* Ba2SrMgO in #123, yttrium dopant on a barium site, 1/12 substitution: hybrid DFT (HSE06) energy of substitution -0.40 eV
* Co3Pt4Ni in #139: DFT (r2SCAN) average DOS within approximately ±0.4 eV of the Fermi level 0.816 states/eV per atom, spin polarization near the Fermi level -61.35 %, largest atomic spin magnetic moment 2.198 μB
* LaInO3 in #11, (010)-oriented surface, thickness t = 8.2 Å: hybrid DFT (HSE06) valence band maximum below the vacuum level 6.11 eV
* La2GeS5 in #55, neutral lithium interstitial, 32-atom cell, μi = μi(pure element): hybrid DFT (HSE06) (remark: doubtful: it includes the strain energy of another functional's geometry) formation energy E_f -2.11 eV
* NbCo in P63/mmc, (10-10) surface, 8.6 Å film: DFT-PBEsol surface energy σ 2.91 J m-2
* SrIr2Ge2 in I4/mmm: hybrid DFT (HSE06) average DOS within approximately ±0.2 eV of the Fermi level 0.203 states/eV per atom
* In3NP2 in #8, arsenic dopant on a nitrogen site (site 2 of 2), 1/6 substitution: hybrid DFT (HSE06) theoretical largest energy gap near the Fermi level 0.278 eV, theoretical energy gap between occupied and unoccupied states 0.278 eV
* Pd3Cu2Au3 in #38: rSCAN (remark: doubtful: it includes the strain energy of another functional's geometry) E_mix (ref. Pd3Cu5 and Pd3Au5, both Cmmm) -4.388 meV/atom
* Pd2NiGe4 in #166, (11-20)-oriented surface, thickness t = 3.9 Å: hybrid DFT (HSE06) theoretical electronic band gap 0.00 eV
* V5Ru6Si in Cmmm, (010) surface, 6.3 Å film: N12 (remark: doubtful: it includes the strain energy of another functional's geometry) surface energy σ 2.77 J m-2
* VW3CN3 in #156, neutral nitrogen self-interstitial, simulation box of 32 atoms: r2SCAN+SOC average DOS within approximately ±0.4 eV of the Fermi level 0.313 states/eV per atom
* Sr2Ni3 in #64, (110)-oriented surface, thickness t = 6.7 Å: HSE12 theoretical electronic band gap 0.00 eV
* ordered ScRu2Ga0.5Al0.5 in #123, neutral ruthenium-on-scandium antisite defect (site 1 of 2), simulation box of 32 atoms: DFT (r2SCAN) average DOS within approximately ±0.4 eV of the Fermi level 1.016 states/eV per atom
* ZrSnPtS6 in Cm: r2SCAN+rVV10 E_f -0.96 eV atom⁻¹
* AgH2SO5 in #2, neutral hydrogen vacancy (site 1 of 2), simulation box of 36 atoms: DFT (LDA) net spin magnetization integrated over the cell 0.999 μB, largest atomic spin magnetic moment 0.389 μB
* Ta2V3Mo in #166: PET-OMAD-S (machine-learned potential) mean atomic volume 15.1 Å³/atom